DFT results

Y2LaC3O9F3 in #38 was studied in DFT-r2SCAN (remark: doubtful: the cell and its end members may not have kept one structure), where its alloy formation enthalpy from the P-62m parent compounds LaCO3F and YCO3F equals 8.857 meV atom⁻¹.